Simulation summary

formula  case  method  remark  result
amorphous indium gallium zinc oxide with an atomic ratio of In:Ga:Zn = 2:3:1  O atom (of a hydroxyl; neighbours Ga at 1.88 Å (which has 4 O), In at 2.15 Å (6 O); H at 0.975 Å; 0.98 Å from the defect) at interstitial H (charge +1; as a hydroxyl; nearest metals Ga at 2.4 Å, Ga at 2.6 Å, In at 2.7 Å, Ga at 2.8 Å and Ga at 3.0 Å)  r2SCAN meta-GGA  not checked against measurements; a learned potential made the glass; without the cell's charged background, about 0.2 eV higher per unit of positive charge; with the core hole its sign may differ  initial-state ΔBE(O 1s) vs. the O mean in the defect-free film 1.07 eV; initial-state O 1s core-level binding energy shift relative to the same atom in the defect-free structure 1.05 eV
amorphous InZnO_x (In/Zn = 5/1)  O atom (bonded to 4 In; 3.44 Å from the defect) at interstitial H (charge -1; as a hydroxyl; nearest metals Zn at 2.5 Å, In at 2.6 Å, In at 2.9 Å, In at 2.9 Å and In at 3.0 Å)  r2SCAN meta-GGA  not checked against measurements; a learned potential made the glass; it may ionize in a larger cell; metals trap two of the electrons, and in HSE06 such forms are almost never as stable as charge +1; without the cell's charged background, about 0.2 eV higher per unit of positive charge; with the core hole its sign may differ  initial-state ΔBE(O 1s) vs. the O mean in the defect-free film 0.45 eV; initial-state O 1s core-level binding energy shift relative to the same atom in the defect-free structure -0.02 eV
amorphous indium gallium zinc oxide with an atomic ratio of In:Ga:Zn = 3:1:1  O vacancy holding one H (charge +1)  r2SCAN meta-GGA  not checked against measurements; a learned potential made the glass; without the cell's charged background, about 0.2 eV higher per unit of positive charge; with the core hole its sign may differ; some sites include a lasting rearrangement of the glass  initial-state O 1s binding energy shift (averaged over O atoms within 4 Å of the defect, relative to the same atoms in the defect-free structure, mean of 24 sites) 0.09 eV; initial-state O 1s binding energy shift (averaged over O atoms within 4 Å of the defect, relative to the same atoms in the defect-free structure, minimum of 24 sites) -0.17 eV; O 1s core-level shift ΔE$_{B}$ in the initial-state approximation, averaged over all O within 4 Å of the defect and referenced to those atoms without the defect (highest value among 24 sites) 0.20 eV
amorphous In-Ga oxide (In:Ga = 1:2)  O atom (bonded to 2 In and 1 Ga; 1.71 Å from the defect) at interstitial H (charge -1; as a hydroxyl; nearest metals Ga at 2.3 Å, Ga at 2.5 Å, In at 2.5 Å, Ga at 2.9 Å and In at 3.0 Å)  r2SCAN meta-GGA  not checked against measurements; a learned potential made the glass; metals trap two of the electrons, and in HSE06 such forms are almost never as stable as charge +1; includes a lasting rearrangement of the glass; without the cell's charged background, about 0.2 eV higher per unit of positive charge; with the core hole its sign may differ  initial-state ΔBE(O 1s) vs. the O mean in the defect-free film -0.27 eV; initial-state O 1s core-level binding energy shift relative to the same atom in the defect-free structure 0.41 eV
amorphous indium gallium zinc oxide with an atomic ratio of In:Ga:Zn = 1:4:1  O atom (bonded to 2 Ga and 1 Zn; 3.80 Å from the defect) at interstitial H (charge +1; as a hydroxyl; nearest metals Zn at 2.5 Å, Ga at 2.6 Å, In at 2.6 Å, Ga at 2.8 Å and Ga at 2.8 Å)  r2SCAN meta-GGA  not checked against measurements; a learned potential made the glass; includes a lasting rearrangement of the glass; without the cell's charged background, about 0.2 eV higher per unit of positive charge; with the core hole its sign may differ  initial-state ΔBE(O 1s) vs. the O mean in the defect-free film -0.22 eV; initial-state O 1s core-level binding energy shift relative to the same atom in the defect-free structure 0.12 eV
amorphous InZnO_x (In/Zn = 1/1)  O atom (bonded to 4 Zn; 3.41 Å from the defect) at interstitial H (charge +1; as a hydroxyl; nearest metals Zn at 2.3 Å, Zn at 2.3 Å, Zn at 2.6 Å, Zn at 2.9 Å and In at 3.0 Å)  r2SCAN meta-GGA  not checked against measurements; a learned potential made the glass; without the cell's charged background, about 0.2 eV higher per unit of positive charge; with the core hole its sign may differ  initial-state ΔBE(O 1s) vs. the O mean in the defect-free film 0.40 eV; initial-state O 1s core-level binding energy shift relative to the same atom in the defect-free structure 0.34 eV
amorphous In-Ga-Zn oxide (In:Ga:Zn = 1:1:2)  O atom (neighbours Ga at 1.90 Å (which has 4 O), Ga at 1.90 Å (4 O), Ga at 2.04 Å (4 O); 2.67 Å from the defect) at an O vacancy with one H 3.1 Å away (charge -1; as H on metal; the missing O was bonded to 2 Ga and 1 Zn; the metals nearest to the vacant site are In at 1.8 Å, Zn at 2.1 Å, Ga at 2.7 Å, In at 3.0 Å and Ga at 3.1 Å)  r2SCAN meta-GGA  not checked against measurements; a learned potential made the glass; it may ionize in a larger cell; metals trap two of the electrons, and in HSE06 such forms are almost never as stable as charge +1; without the cell's charged background, about 0.2 eV higher per unit of positive charge; with the core hole its sign may differ  initial-state ΔBE(O 1s) vs. the O mean in the defect-free film 0.22 eV; initial-state O 1s core-level binding energy shift relative to the same atom in the defect-free structure 0.94 eV
underdense amorphous InGaZnO$_{4}$ of density 4.75 g/cm³  O atom (neighbours Ga at 1.82 Å (which has 4 O), Ga at 1.85 Å (4 O), In at 2.15 Å (5 O); 3.75 Å from the defect) at an O vacancy (charge +2; the missing O was bonded to 1 In, 1 Ga and 2 Zn; nearest metals Zn at 1.9 Å, Ga at 2.2 Å, In at 2.6 Å, Zn at 2.7 Å and Zn at 3.0 Å)  r2SCAN meta-GGA  not checked against measurements; a learned potential made the glass; includes a lasting rearrangement of the glass; without the cell's charged background, about 0.2 eV higher per unit of positive charge; with the core hole its sign may differ  initial-state ΔBE(O 1s) vs. the O mean in the defect-free film 0.05 eV; initial-state O 1s core-level binding energy shift relative to the same atom in the defect-free structure -0.73 eV
am-Ga$_{2}$O$_{3}$  O atom (bonded to 3 Ga; 2.69 Å from the defect) at an O vacancy holding one H (charge +1; as H on metal; the missing O was bonded to 3 Ga; nearest metals Ga at 1.8 Å, Ga at 2.1 Å, Ga at 2.4 Å, Ga at 3.2 Å and Ga at 3.5 Å)  r2SCAN meta-GGA  not checked against measurements; a learned potential made the glass; without the cell's charged background, about 0.2 eV higher per unit of positive charge; with the core hole its sign may differ  initial-state ΔBE(O 1s) vs. the O mean in the defect-free film 0.17 eV; initial-state O 1s core-level binding energy shift relative to the same atom in the defect-free structure -0.16 eV
amorphous indium gallium zinc oxide with an atomic ratio of In:Ga:Zn = 1:3:6  O atom (bonded to 1 In and 2 Ga; 3.00 Å from the defect) at an O vacancy with one H 2.9 Å away (charge -1; as H on metal; the missing O was bonded to 1 Ga and 2 Zn; the metals nearest to the vacant site are Ga at 1.5 Å, Zn at 1.7 Å, Zn at 1.8 Å, Zn at 2.7 Å and Ga at 3.3 Å)  r2SCAN meta-GGA  not checked against measurements; a learned potential made the glass; metals trap two of the electrons, and in HSE06 such forms are almost never as stable as charge +1; without the cell's charged background, about 0.2 eV higher per unit of positive charge; with the core hole its sign may differ  initial-state ΔBE(O 1s) vs. the O mean in the defect-free film 0.25 eV; initial-state O 1s core-level binding energy shift relative to the same atom in the defect-free structure -0.30 eV
amorphous InZnO_x (In/Zn = 1/5)  O atom (bonded to 5 Zn; to 4 Zn without the defect; 3.57 Å from the defect) at interstitial H (charge -1; as a hydroxyl; nearest metals Zn at 2.0 Å, Zn at 2.3 Å, Zn at 2.5 Å, Zn at 2.5 Å and Zn at 2.8 Å)  r2SCAN meta-GGA  not checked against measurements; a learned potential made the glass; it may ionize in a larger cell; metals trap two of the electrons, and in HSE06 such forms are almost never as stable as charge +1; without the cell's charged background, about 0.2 eV higher per unit of positive charge; with the core hole its sign may differ  initial-state ΔBE(O 1s) vs. the O mean in the defect-free film 0.02 eV; initial-state O 1s core-level binding energy shift relative to the same atom in the defect-free structure -0.08 eV
amorphous InGaO_x (In/Ga = 2/1)  O atom (bonded to 3 In and 1 Ga; 3.69 Å from the defect) at interstitial H (charge -1; as H on metal; nearest metals In at 1.7 Å, Ga at 2.6 Å, In at 2.8 Å, In at 3.0 Å and In at 3.4 Å)  r2SCAN meta-GGA  not checked against measurements; a learned potential made the glass; usually not the lowest form at this charge; includes a lasting rearrangement of the glass; without the cell's charged background, about 0.2 eV higher per unit of positive charge; with the core hole its sign may differ  initial-state ΔBE(O 1s) vs. the O mean in the defect-free film 0.39 eV; initial-state O 1s core-level binding energy shift relative to the same atom in the defect-free structure -0.10 eV
am-In$_{2}$O$_{3}$  O atom (of a hydroxyl; neighbours In at 2.34 Å (which has 6 O), In at 2.37 Å (6 O), In at 2.38 Å (5 O), In at 2.48 Å (6 O); H at 0.983 Å; 0.98 Å from the defect) at interstitial H (charge -1; as a hydroxyl; nearest metals In at 2.4 Å, In at 2.6 Å, In at 2.6 Å, In at 2.9 Å and In at 2.9 Å)  r2SCAN meta-GGA  not checked against measurements; a learned potential made the glass; it may ionize in a larger cell; metals trap two of the electrons, and in HSE06 such forms are almost never as stable as charge +1; includes a lasting rearrangement of the glass; without the cell's charged background, about 0.2 eV higher per unit of positive charge; with the core hole its sign may differ  initial-state ΔBE(O 1s) vs. the O mean in the defect-free film 0.59 eV; initial-state O 1s core-level binding energy shift relative to the same atom in the defect-free structure 0.52 eV
amorphous InGaO_x (In/Ga = 1/5)  O atom (bonded to 3 Ga; 2.82 Å from the defect) at an O vacancy (charge 0; the missing O was bonded to 3 Ga; nearest metals Ga at 1.4 Å, Ga at 1.7 Å, Ga at 2.8 Å, Ga at 3.1 Å and Ga at 3.3 Å)  r2SCAN meta-GGA  not checked against measurements; a learned potential made the glass; includes a lasting rearrangement of the glass; with the core hole its sign may differ  initial-state ΔBE(O 1s) vs. the O mean in the defect-free film -0.06 eV; initial-state O 1s core-level binding energy shift relative to the same atom in the defect-free structure -0.40 eV
amorphous indium gallium zinc oxide with an atomic ratio of In:Ga:Zn = 4:1:1  O atom (bonded to 4 In; 3.57 Å from the defect) at an O vacancy (charge +2; the missing O was bonded to 3 In and 1 Ga; nearest metals Ga at 2.3 Å, In at 2.6 Å, In at 2.6 Å, In at 2.6 Å and Zn at 2.7 Å)  r2SCAN meta-GGA  not checked against measurements; a learned potential made the glass; without the cell's charged background, about 0.2 eV higher per unit of positive charge; with the core hole its sign may differ  initial-state ΔBE(O 1s) vs. the O mean in the defect-free film 0.02 eV; initial-state O 1s core-level binding energy shift relative to the same atom in the defect-free structure 0.20 eV
amorphous GaZnO_x (Ga/Zn = 1/1)  O atom (bonded to 2 Ga and 1 Zn; 3.19 Å from the defect) at interstitial H (charge +1; as a hydroxyl; nearest metals Zn at 2.4 Å, Ga at 2.4 Å, Zn at 2.4 Å, Ga at 2.6 Å and Zn at 3.0 Å)  r2SCAN meta-GGA  not checked against measurements; a learned potential made the glass; without the cell's charged background, about 0.2 eV higher per unit of positive charge; with the core hole its sign may differ  initial-state ΔBE(O 1s) vs. the O mean in the defect-free film -0.02 eV; initial-state O 1s core-level binding energy shift relative to the same atom in the defect-free structure 0.02 eV
amorphous Ga-Zn oxide (Ga:Zn = 5:1)  O atom (bonded to 2 Ga and 1 Zn; 3.74 Å from the defect) at an O vacancy (charge +2; the missing O was bonded to 3 Ga; nearest metals Ga at 1.8 Å, Ga at 2.4 Å, Ga at 2.6 Å, Ga at 2.9 Å and Ga at 3.3 Å)  r2SCAN meta-GGA  not checked against measurements; a learned potential made the glass; includes a lasting rearrangement of the glass; without the cell's charged background, about 0.2 eV higher per unit of positive charge; with the core hole its sign may differ  initial-state ΔBE(O 1s) vs. the O mean in the defect-free film 0.31 eV; initial-state O 1s core-level binding energy shift relative to the same atom in the defect-free structure 0.20 eV
amorphous InZnO_x (In/Zn = 2/1)  O atom (bonded to 1 In and 3 Zn; 3.34 Å from the defect) at an O vacancy with one H 3.8 Å away (charge -1; as H on metal; the missing O was bonded to 3 In and 1 Zn; the metals nearest to the vacant site are Zn at 1.8 Å, In at 1.8 Å, In at 2.2 Å, Zn at 2.9 Å and In at 3.2 Å)  r2SCAN meta-GGA  not checked against measurements; a learned potential made the glass; it may ionize in a larger cell; metals trap two of the electrons, and in HSE06 such forms are almost never as stable as charge +1; without the cell's charged background, about 0.2 eV higher per unit of positive charge; with the core hole its sign may differ  initial-state ΔBE(O 1s) vs. the O mean in the defect-free film 0.26 eV; initial-state O 1s core-level binding energy shift relative to the same atom in the defect-free structure 0.02 eV
amorphous indium gallium zinc oxide with an atomic ratio of In:Ga:Zn = 10:1:1  O atom (bonded to 3 In; 2.36 Å from the defect) at interstitial H (charge -1; as a hydroxyl; nearest metals In at 2.7 Å, In at 2.8 Å, Zn at 2.9 Å, In at 3.2 Å and In at 3.3 Å)  r2SCAN meta-GGA  not checked against measurements; a learned potential made the glass; it may ionize in a larger cell; metals trap two of the electrons, and in HSE06 such forms are almost never as stable as charge +1; without the cell's charged background, about 0.2 eV higher per unit of positive charge; with the core hole its sign may differ  initial-state ΔBE(O 1s) vs. the O mean in the defect-free film 0.16 eV; initial-state O 1s core-level binding energy shift relative to the same atom in the defect-free structure -0.05 eV
amorphous Ga-Zn oxide (Ga:Zn = 1:5)  O atom (bonded to 4 Zn; 2.81 Å from the defect) at an O vacancy (charge 0; the missing O was bonded to 1 Ga and 3 Zn; nearest metals Zn at 1.5 Å, Zn at 1.6 Å, Zn at 1.6 Å, Ga at 2.6 Å and Zn at 3.2 Å)  r2SCAN meta-GGA  not checked against measurements; a learned potential made the glass; with the core hole its sign may differ  initial-state ΔBE(O 1s) vs. the O mean in the defect-free film -0.22 eV; initial-state O 1s core-level binding energy shift relative to the same atom in the defect-free structure 0.05 eV
amorphous In-Ga oxide (In:Ga = 3:1)  O atom (bonded to 3 In and 1 Ga; 3.00 Å from the defect) at an O vacancy (charge +2; the missing O was bonded to 2 In and 1 Ga; nearest metals Ga at 2.0 Å, In at 2.5 Å, In at 3.0 Å, In at 3.2 Å and Ga at 3.4 Å)  r2SCAN meta-GGA  not checked against measurements; a learned potential made the glass; includes a lasting rearrangement of the glass; without the cell's charged background, about 0.2 eV higher per unit of positive charge; with the core hole its sign may differ  initial-state ΔBE(O 1s) vs. the O mean in the defect-free film 0.27 eV; initial-state O 1s core-level binding energy shift relative to the same atom in the defect-free structure 0.06 eV
amorphous In-Ga-Zn oxide (In:Ga:Zn = 3:2:1)  O atom (bonded to 2 Ga and 1 Zn; 2.82 Å from the defect) at interstitial H (charge +1; as a hydroxyl; nearest metals Ga at 2.5 Å, In at 2.6 Å, In at 2.8 Å, In at 3.1 Å and In at 3.3 Å)  r2SCAN meta-GGA  not checked against measurements; a learned potential made the glass; without the cell's charged background, about 0.2 eV higher per unit of positive charge; with the core hole its sign may differ  initial-state ΔBE(O 1s) vs. the O mean in the defect-free film 0.11 eV; initial-state O 1s core-level binding energy shift relative to the same atom in the defect-free structure 0.05 eV
amorphous In-Zn oxide (In:Zn = 1:3)  O atom (bonded to 5 Zn; 3.42 Å from the defect) at an O vacancy holding one H (charge +1; as H on metal; the missing O was bonded to 1 In and 3 Zn; nearest metals Zn at 1.8 Å, Zn at 2.0 Å, In at 2.4 Å, Zn at 2.5 Å and Zn at 3.0 Å)  r2SCAN meta-GGA  not checked against measurements; a learned potential made the glass; without the cell's charged background, about 0.2 eV higher per unit of positive charge; with the core hole its sign may differ  initial-state ΔBE(O 1s) vs. the O mean in the defect-free film 0.01 eV; initial-state O 1s core-level binding energy shift relative to the same atom in the defect-free structure 0.06 eV
amorphous indium gallium zinc oxide with an atomic ratio of In:Ga:Zn = 1:2:1  O atom (neighbours Ga at 1.81 Å (which has 4 O), Zn at 2.01 Å (4 O), Zn at 2.06 Å (5 O), In at 2.24 Å (7 O)), defect-free, quenched sample 5  r2SCAN meta-GGA  not checked against measurements; a learned potential made the glass  initial-state ΔBE(O 1s) vs. the O mean in the defect-free film -0.47 eV